[r2SCAN] ordered K0.5Rb1.5TlI3 [C2, No. 5]: mean bond length at the K site for 6-fold coordination = 3.568 Å, mean bond length at the Rb site for 6-fold coordination = 3.658 Å
[r2SCAN] KNa2Sc3Se6 [Cm, No. 8]: mean bond length at the K site for 6-fold coordination = 3.148 Å, mean bond length at the Na site for 6-fold coordination = 3.105 Å